We ran r²SCAN on a hydrogen interstitial complexed with a gallium vacancy (H_{i}–V_{Ga}) in IGZO (No. 10) (ordered cation arrangement, most stable geometry at each charge q) (remark: not checked against measurements) and found that its lowest principal value of the elastic dipole (positive if it expands the crystal) (charge -2, Fermi level at the valence band top) is -5.3 eV, its middle principal value of the elastic dipole (positive if it expands the crystal) (charge -2, Fermi level at the valence band top) is 2.6 eV and its highest principal value of the elastic dipole (positive if it expands the crystal) (charge -2, Fermi level at the valence band top) is 6.7 eV.

We ran HSE06-D3(BJ)//r2SCAN+rVV10 on the reaction BH2* → BH* + H* (decomposition of an adsorbed fragment; the group's H moves to a surface Si atom that is three or more bonds from its site, and its B atom bonds to a surface Si atom that is two bonds from its site) at the two atoms of one dimer (Si-BH2 and Si-H) on otherwise clean 2×1 surface of fully strained Si0.5Ge0.5(001) on Si, in-plane strain −2.0% (surface cell area 2.36 nm²) (remark: not checked against measurements; a state with two lone dangling bonds may have a lower, spin-polarized form; one random arrangement of the alloy; the surface rearranged as it relaxed) and found that its reaction energy is -0.17 eV.

When a C atom (in C4H8O; bonded to 2 H and 2 C; C-C 1.51 to 1.52 Å) of reacted butanal (inserted into a surface Si-O bond) on am-SiO2 with a surface OH concentration of 4.1 per nm² (θ = 0.69 nm⁻²) is calculated with HSE06 ΔSCF on r2SCAN+rVV10 geometries (remark: its lab check passed, but had no case like this; one small patch, and a learned potential made the glass; the surface is metastable, as it has a lower form; other products may be lower), the core-level C 1s binding energy (from the vacuum level of the adsorbate-free surface, calibrated to one measured line) is 290.52 eV.

When the gas-phase dissociation AlMe2(NMe2) → AlMe(NMe2) + CH3 is calculated with r2SCAN-D4//ωB97X-D3(BJ) (remark: not checked against measurements), the bond dissociation energy at 0 K is 3.28 eV.

When a Hf atom (bonded to 4 N, and to 2 Ru of the surface) of intact adsorbed Hf(NEtMe)4 on Ru(0001) (clean surface) (θ = 0.63 nm⁻²) is calculated with r2SCAN on r2SCAN+rVV10 geometries, the Bader charge of Hf (ground state) is 2.20 e, the Bader charge of Hf (with the core hole, counting its charge) is 1.99 e and the adsorbate's gain of Bader electrons with the core hole (which overstates the charge transfer) is 0.97.

We ran RPA@PBEsol//r2SCAN+rVV10 on the reaction HF(g) → HF(surface, split or whole) on β-Si3N4(0001) with 6.0 × 10¹⁴ F/cm² and 6.0 × 10¹⁴ NH/cm², after taking up 5.3 × 10¹⁴ HF/cm² (surface unit cell of 1.50 nm²) (remark: not checked against measurements; a rebuilt layer, which a real surface needn't reach) and found that its mean reaction energy (from zero up to this coverage) is -0.83 eV.

We ran r2SCAN+rVV10 on MoF6 adsorbed on bare C54-TiSi2(001) (coverage 0.64 per nm², intact) (remark: partly dissociated, with a bond stretched by over 18%; the thin slab distorts; the surface is metastable, as it has a lower form; at best metastable, as a reacted form is lower in r2SCAN+rVV10; a bond of the surface opens) and found that its deformation energy of the surface is 2.13 eV, its deformation energy of the adsorbate is 6.80 eV, its interaction energy of the deformed adsorbate and surface is -12.52 eV and its nonlocal dispersion term of the adsorption energy is -0.46 eV.

We ran r²SCAN on a vacancy of Al next to a vacancy of N in wurtzite AlN (P63mc) (charge 0, atom: Al with 3 N at 1.80 to 1.82 Å, 2.3 Å from the defect) and found that its Bader charge of Al (ground state) is 2.32 e and its change in the Bader charge of Al (from the perfect crystal) is -0.08 e.

We ran PBE0-D3(BJ) on gaseous Ga(OAc) and found that its dipole moment is 0.58 D, its HOMO energy is -6.96 eV, its calculated HOMO-LUMO gap is 5.50 eV, its zero-point energy is 132.5 kJ/mol, its standard entropy at 298 K is 336 J/(mol K) and its harmonic wavenumber of the strongest infrared band is 1516 cm-1.

When partially F-substituted Si(100)-(2×1):H (one H per dimer atom, 3.4 H nm⁻² exchanged for F) (surface unit cell of 1.18 nm²) is calculated with r2SCAN+rVV10, the mean Bader charge before the modification (surface Si bonded to 1 F of the added atoms) is 0.68 e, the mean Bader charge after the modification (surface Si bonded to 1 F of the added atoms) is 0.83 e, the mean length of the intact back bonds to Si before the modification (surface Si bonded to 1 F of the added atoms) is 2.373 Å and the mean length of the intact back bonds to Si after the modification (surface Si bonded to 1 F of the added atoms) is 2.375 Å.

When a freestanding (111)-oriented monoclinic Hf0.5Zr0.5O2 (P21/c) thin film with a thickness of 5 cation layers (cations ordered in alternating Hf and Zr planes, 3 H2O per surface, in-plane cell area 49 Å²) is calculated with r2SCAN+rVV10 (remark: not checked against measurements), the surface stress along the cell's 7.29 Å edge (positive if tensile) is 1.76 N/m, the surface stress perpendicular to the cell's 7.29 Å edge (positive if tensile) is -0.35 N/m and the magnitude of the shear surface stress along the cell's 7.29 Å edge is 0.64 N/m.

When an O atom (bonded to 2 Ga and 1 Zn at 1.83 to 2.02 Å) (the lower in coupling of 2 such) in a-InGaZnO (In:Ga:Zn = 1:3:2) (defect-free quenched configuration #5) is calculated with r²SCAN (remark: such values missed their lab check; a learned potential made the glass), the quadrupole coupling C_Q of ¹⁷O is -4.68 MHz and the field-gradient asymmetry η is 0.73.